## H interstitial in amorphous InGaZnO₄, charge +1, as a hydroxyl whose O is bonded to Ga at 1.89 Å, Zn at 2.01 Å, with the next O 2.13 Å from H
r2SCAN results
remark: a learned potential made the glass; this method's wavenumbers just missed their lab check
harmonic O–H stretch wavenumber: 3640 cm⁻¹
length of the O–H bond: 0.971 angstrom
q_Bader(H): 0.58 e

## interstitial H in a non-crystalline In-Ga-Zn mixed oxide (In:Ga:Zn = 1:2:1 by moles of metal), charge +1, as a hydroxyl whose O is bonded to Ga at 2.03 Å, Ga at 2.05 Å, Zn at 2.22 Å, with the next O 1.98 Å from H
r2SCAN results
remark: a learned potential made the glass; this method's wavenumbers just missed their lab check
harmonic O–H stretch wavenumber: 3434 cm⁻¹
length of the O–H bond: 0.981 angstrom
q_Bader(H): 0.60 e

## H_i defect in amorphous Ga-Zn oxide, cation ratio Ga:Zn = 2:1, charge +1, as a hydroxyl whose O is bonded to Ga at 1.86 Å, Zn at 2.05 Å, with the next O 2.71 Å from H
r2SCAN results
remark: a learned potential made the glass; this method's wavenumbers just missed their lab check
harmonic O–H stretch wavenumber: 3794 cm⁻¹
length of the O–H bond: 0.964 angstrom
q_Bader(H): 0.58 e

## interstitial H in a non-crystalline In-Ga-Zn mixed oxide (In:Ga:Zn = 10:1:1 by moles of metal), charge +1, as a hydroxyl whose O is bonded to Ga at 1.86 Å, In at 2.24 Å, with the next O 1.77 Å from H
r2SCAN results
remark: a learned potential made the glass; this method's wavenumbers just missed their lab check
harmonic O–H stretch wavenumber: 3105 cm⁻¹
length of the O–H bond: 0.996 angstrom
q_Bader(H): 0.62 e

## interstitial H in amorphous In-Ga-Zn oxide (In:Ga:Zn = 1:1:4), charge +1, as a hydroxyl whose O is bonded to Zn at 2.01 Å, Zn at 2.09 Å, In at 2.21 Å, with the next O 2.07 Å from H
r2SCAN results
remark: a learned potential made the glass; this method's wavenumbers just missed their lab check
harmonic O–H stretch wavenumber: 3584 cm⁻¹
length of the O–H bond: 0.974 angstrom
q_Bader(H): 0.59 e

## H_i defect in amorphous In-Zn oxide, cation ratio In:Zn = 1:1, charge -1, as a hydroxyl whose O is bonded to Zn at 2.17 Å, In at 2.28 Å, In at 2.30 Å, with the next O 2.95 Å from H
r2SCAN results
remark: a learned potential made the glass; this method's wavenumbers just missed their lab check
harmonic O–H stretch wavenumber: 3507 cm⁻¹
length of the O–H bond: 0.972 angstrom
q_Bader(H): 0.49 e

## interstitial H in amorphous In-Ga-Zn oxide (In:Ga:Zn = 2:1:3), charge +1, as a hydroxyl whose O is bonded to In at 2.16 Å, In at 2.22 Å, Zn at 2.28 Å, with the next O 2.39 Å from H
r2SCAN results
remark: a learned potential made the glass; this method's wavenumbers just missed their lab check
harmonic O–H stretch wavenumber: 3773 cm⁻¹
length of the O–H bond: 0.964 angstrom
q_Bader(H): 0.58 e

## H_i defect in amorphous In-Zn oxide, cation ratio In:Zn = 1:3, charge -1, as a hydroxyl whose O is bonded to Zn at 1.97 Å, Zn at 2.00 Å, Zn at 2.02 Å, with the next O 1.59 Å from H
r2SCAN results
remark: a learned potential made the glass; this method's wavenumbers just missed their lab check
harmonic O–H stretch wavenumber: 2946 cm⁻¹
length of the O–H bond: 1.000 angstrom
q_Bader(H): 0.61 e

## interstitial H in a non-crystalline In-Ga-Zn mixed oxide (In:Ga:Zn = 1:4:1 by moles of metal), charge -1, as a hydroxyl whose O is bonded to Zn at 2.01 Å, In at 2.16 Å, with the next O 2.35 Å from H
r2SCAN results
remark: a learned potential made the glass; this method's wavenumbers just missed their lab check
harmonic O–H stretch wavenumber: 3737 cm⁻¹
length of the O–H bond: 0.966 angstrom
q_Bader(H): 0.58 e